Computed values

[HSE06@PBE] Al2In2BAs5 (space group Cm, #8), (010)-oriented surface, 4.0 Å thick: calculated Eg (direct) = 2.212 eV
[DFT-PBE] AgCa2Si (space group Amm2, #38), (010)-oriented surface, 5.9 Å thick: workfunction = 3.05 eV
[DFT-PBE] bcc Mo, (001)-oriented surface, 4.7 Å thick: workfunction = 4.08 eV; vs expt.: work function 4.5 eV (single crystal, (001) face, thermionic emission)
[PW91] α-cristobalite SiO2, (001)-oriented surface, 10.6 Å thick: calculated band-gap energy = 4.07 eV; vs expt.: bulk SiO2 (amorphous): band gap 8.9 eV (approximate)
[DFT-PBEsol] Ti3ZrO8 (space group Cm, #8), neutral O monovacancy (site 5 of 8), 36 atoms/cell: avg. 1NN radial relaxation around the defect (+ outward, − inward) = 0.229 Å, maximum host-atom displacement Δr_max = 0.410 Å
[PW91] natrite (Na2CO3), substitutional B on the C site, 25% B substitution: total spin moment per cell = 0.981 μB, maximum local spin moment = 0.195 μB
[DFT-PBEsol] NiPdSi2 (space group Pmn21, #31), (100)-oriented surface, 10.2 Å thick: mean distance to the closest neighbouring atom = 2.297 Å, film thickness (nucleus to nucleus) = 8.384 Å, closest atom–atom distance = 2.204 Å
[DFT-PBEsol] ReMo3 (space group P4/mmm, #123): bulk modulus = 309 GPa